DFT results

Calculations on GaAsP2Se6 [P21] (+1% biaxial strain in the (100) plane) with PBE0@PBE yield a computed E_g^dir of 1.700 eV.
With HSE06@PBE, we obtain for ZnPtF6 [R-3] (-1% uniaxial strain along [11-20]) a computed E_g^dir of 4.341 eV.